DFT results

monoclinic samarium calcium oxoborate [Cm, no. 8] was studied in DFT-r2SCAN (remark: 4f moments left out), where its net magnetization equals 0.00 μB/atom.

MgMn2SnO6 [R3] was studied in DFT-r2SCAN, where its net magnetization equals 0.80 μB/atom.

CsSbO3 [Fd-3m] was studied in r2SCAN+rVV10, where its net magnetization equals 0.00 μB/atom.

Nd3Cu3Sb4 [I-43d] was studied in HSEsol (remark: 4f moments left out), where its net magnetization equals 0.00 μB/atom.